When B₄C₂Sn (R3m, no. 160) is calculated with rev-vdW-DF2, the volumetric mass density is 4.678 g/cm^3, the average nearest-neighbor distance is 1.760 Å, the lattice constant a is 2.781 Å, the c-axis length is 29.56 Å and the average distance from the B site to its first coordination shell is 1.724 Å.
When GaSb (P4/mmm, no. 123) is calculated with DFT-PBEsol, the DOS within ~0.2 eV of EF is 0.456 states/eV per atom and the average vF is 10.74 10⁵ m/s.
We ran DFT-r2SCAN on ordered Mg₀.₂₅Cd₀.₇₅S₀.₅Se₀.₅ (P3m1, no. 156) (remark: doubtful: it includes the strain energy of another functional's geometry) and found that its formation enthalpy is -0.97 eV atom⁻¹.
We ran DFT-PBE on WN₂ (Fd3̄m, no. 227) (under uniaxial strain of +3% in the [001] direction) (remark: doubtful) and found that its ε∞ (isotropic average) is 12.38 and its isotropically averaged refractive index n(λ → ∞) is 3.518.